Computed values

## CsMg$_4$Bi$_3$ [P4/mmm]
rSCAN results
orientationally averaged effective hole mass (harmonic average): 0.718 m_0

## Ga$_2$Si$_2$O$_7$ [C2/m]
r²SCAN results
remark: doubtful
orientationally averaged effective hole mass (harmonic average): 1.598 m_0

## BaSr2Mg [P4/mmm]
OFR2 results
ΔE$_f$: -0.01 eV/atom

## PtTe [R$\bar{3}$m]
vdW-DF3-opt1 results
electronic density of states near the Fermi level (within about 0.2 eV): 0.470 states/eV per atom
average Fermi velocity: 7.901 10⁵ m/s

## GaAl$_4$N$_5$ [Immm], under an applied pressure of 9 GPa
r²SCAN results
volume: 8.2 A^3/atom

## Ga$_2$Al$_3$P$_2$Sb$_3$ [R3m]
PET-OMAD-S (machine-learned potential) results
bulk modulus K: 60 GPa

## BaSe$_2$S [P$\bar{4}$2$_1$m]
HSE06 results
theoretical bandgap: 1.93 eV

## Co$_2$MnIn [Fm$\bar{3}$m]
HSE06 results
electronic density of states near the Fermi level (within about 0.2 eV): 0.244 states/eV per atom
near-E$_F$ spin polarization: -1.26 %
maximum spin magnetic moment on a single atom: 4.176 μ_B

## Na2SiSeO6 [R3], +0.75% biaxial strain in the (11-20) plane
GW (G₀W₀@r2SCAN) results
theoretical lowest direct bandgap: 6.154 eV

## TaNbAg [P4/nmm]
PET-MAD-S 1.6 (machine-learned potential) results
modulus of rigidity (Hill average): 36.02 GPa
polycrystalline Young's modulus (Hill): 99.15 GPa
elastic modulus C$_{11}$: 163.1 GPa
elastic modulus C$_{12}$: 131.4 GPa
elastic modulus C$_{13}$: 113.2 GPa
elastic modulus C$_{33}$: 162.3 GPa

## zirconium monoboride (ZrB) [Cmcm]
r²SCAN results
crystal density: 6.249 g/cm³
average nearest-neighbor distance: 2.220 Å
length of lattice vector a: 3.558 Å
cell length b: 9.380 Å
unit cell dimension c: 3.250 Å
⟨d⟩ from the Zr site to its 7 NNs: 2.595 Å
measured: ZrB (NaCl type, Fm-3m): density 6.5 g/cm³

## Nb8Sn [Fmmm]
rev-vdW-DF2 results
electronic density of states near the Fermi level (within about 0.2 eV): 1.035 states/eV per atom

## Ba$_2$AgAs [Fm$\bar{3}$m], cell parameters taken from Sr$_2$AgAs
r2SCAN+D3(BJ) results
theoretical bandgap: 0.31 eV

## TaNi2Si2 [I4/mmm]
r²SCAN results
remark: without LO-TO splitting
highest-frequency Γ mode without LO–TO splitting: 564 cm-1

## Ba$_2$Ag$_2$S$_2$Se [C2/m]
LDA results
volume: 26.7 A^3/atom

## MgTl$_2$SnS$_4$ [I$\bar{4}$2m]
PET-OMAD-S (machine-learned potential) results
ΔE$_f$: -0.65 eV/atom

## Sn$_2$Pb$_4$SiO$_8$ [I$\bar{4}$m2]
PBEsol results
orientationally averaged effective hole mass (harmonic average): 0.741 m_0
highest Gamma-point phonon wavenumber of the calculated cell: 819.7 cm-1

## YScC [P2/m]
HISS+SOC results
theoretical bandgap: 0.00 eV

## Ca$_3$Ag$_2$Ga [P4/mmm]
PBEsol results
electronic density of states near the Fermi level (within about 0.2 eV): 0.609 states/eV per atom
Drude ħω_p (rms average over x, y and z): 5.155 eV
unscreened plasma energy in the basal plane: 5.500 eV
c-axis unscreened plasma energy: 4.387 eV
(ρλ)_avg over directions: 13.02 10⁻¹⁶ Ω m²
basal-plane ρλ: 11.48 10⁻¹⁶ Ω m²

## RuAuZn$_2$ [Fm$\bar{3}$m], cell parameters taken from RuCuZn$_2$
PBEsol results
λ: 0.078
mean free path l$_e$ of conduction electrons at 300 K: 35.40 nm

## Sc$_6$BiSbPS$_3$ [C2]
PBEsol results
ΔE$_f$: -1.50 eV/atom

## Rb$_2$CsKAg$_4$Te$_4$ [C2/m]
PET-OMat-S (machine-learned potential) results
remark: without LO-TO splitting
highest-frequency Γ mode without LO–TO splitting: 135 cm-1

## BaCaIn2Al2Te8 [P422], -3% (001) biaxial strain
r²SCAN results
energy relative to the unstrained structure: 11.07 meV/atom
mean in-plane stress (negative in compression): -1.747 GPa

## In$_4$N$_2$PAs [I$\bar{4}$2m]
PET-OMat-S (machine-learned potential) results
lowest zone-centre optic mode frequency (negative when imaginary): 80.53 cm-1